Within HSE06, Sn4PSe3 (I4/mmm) is found to have a computed Eg of 0.00 eV.

Cr₄Ni(010) surface (Fmmm) (7.7 Å thick layer) was studied in HSE12, where its computed Eg equals 0.00 eV.